MnFe2Co3 [P4/mmm], compare: elements by LDA -> computed Eg (LDA) 0.00 eV
Sc3Ir2In3 [P-62m], (11-21) surface by r2SCAN -> surface energy σ 1.25 J/m2